Computed values

With r2SCAN+U, we obtain for NiScO2 [R-3m] a volumetric mass density of 4.40 g cm⁻³ and a ΔE vs. competing phases of 298 meV atom⁻¹.